Calculated properties

HF attack on a Ga(OH)2(H2O)-PH2 cluster representing GaP with Ga–P bond rupture in aqueous medium (1 further explicit water, etchant at 1 mol/L, a path on which the metal first binds the new group) was studied in PBE0-D3(BJ)/SMD//B3LYP-D4 (remark: this method missed its lab check; includes the metal's uptake of water; the metal may hold too few waters), where its Gibbs free energy of the reactant complex relative to the separated reactants at 25 °C equals -14.0 kJ mol⁻¹, its ΔG_TS1 vs. isolated reactants (Ga–F bond making plus 2 H transfers, T = 25 °C) equals 25.0 kJ mol⁻¹, its Gibbs free energy of the first intermediate (bond intact, new non-water ligand on the metal) relative to the separated reactants at 25 °C equals -30.5 kJ mol⁻¹, its Gibbs energy ΔG at 25 °C of transition state 2 (3 hydrogen transfers) referenced to infinitely separated reactants equals 27.3 kJ mol⁻¹, its relative Gibbs energy ΔG of INT2 (bond uncleaved, incoming non-water group bound to the metal, 25 °C, separated reactants as zero) equals -3.1 kJ mol⁻¹ and its free energy of the product complex with respect to the isolated reactants at 25 °C equals -15.0 kJ mol⁻¹.

Within rev-vdW-DF2 on r2SCAN+rVV10 geometries, one He atom in organosilicate glass (SiCOH) with one methyl group to each Si (modelled as Si22C22O33H66) (at one cell's lowest site, centred 2.73 Å from the nearest atom of the undisturbed glass, closest contact He to H 2.74 Å) (remark: not checked against measurements; the glass is a bond-switching model) is found to have an E(host + dissolved gas) − E(host) − E(free gas) of -0.05 eV.

A C atom (in C5MoO5; bonded to O and Mo, and to 2 Ru of the surface; one of 2 alike) of reacted Mo(CO)6 (split into C5MoO5 (on Al and Ru) and CO (on Al and Ru)) on bare RuAl(110) (coverage 1.00 per nm²) was studied in PBEsol ΔSCF on r2SCAN+rVV10 geometries (remark: not checked against measurements; other products may be lower), where its chemical shift ΔEb of the C 1s photoelectron line after adding the work function of the surface without adsorbates, taking C attached to O and Mo in gas-phase Mo hexacarbonyl as zero equals -3.18 eV.

The complex formed by a vacant O site and a Ga dopant on an In site in cubic In2O3 (charge +2, on the In site with 6 O at 2.13 to 2.23 Å, atom: Ga with 5 O at 1.88 to 2.09 Å, part of the defect) was studied in r²SCAN, where its net Bader charge on Ga in the ground state equals 1.91 e.

cyclo[CH2CH2CH2CH2CH2CH] in the adsorbed state on the silicon-terminated (10-11) facet of the hexagonal polymorph of MoSi2 was studied in optB88-vdW//rev-vdW-DF2 (remark: the same calculation in rev-vdW-DF2 missed its lab check), where its E_f (vs. CH4(g), H2(g)) equals 3.46 eV.

The reaction Zr(NMe2)2* + F* + Ga(NMe2)3(g) → Zr(NMe2)3* + GaF(NMe2)2(g) at a top Zr atom (originally bonded to already come out onto the surface, 6.4 Å from its site, and has 6 F) on fluorinated monoclinic ZrO2(-111), with 18.0 F per nm² (in a rebuilt form of the surface, 1.33 nm² cell) was studied in rev-vdW-DF2//r2SCAN+rVV10 (remark: not checked against measurements; includes a rearrangement of the surface; the surface has many rebuilt forms, and lower ones may exist; the surface is metastable, as it has a lower form), where its ΔE of ligand uptake equals 0.67 eV.

An Y dopant on a Ti site in C54-TiSi2 was studied in GGA-PBEsol (remark: not checked against measurements), where its relaxation volume equals 14.7 Å^3, its biaxial strain coefficient of the formation energy, (001) plane, tensile strain positive equals -209 meV/% and its dE_f/dε (uniaxial stress ∥ [100], tensile ε > 0) equals -95 meV/%.

Within GGA-PBEsol, anatase TiO2:Lu,F (1 Lu replacing Ti, 1 F replacing O, 8-formula-unit cell) (energetically preferred among sampled configurations, mechanically free) (remark: the same calculation in r2SCAN+rVV10 missed its lab check; these methods wrongly put other TiO2 phases below rutile) is found to have an energy relative to rutile of -60.3 meV per formula unit.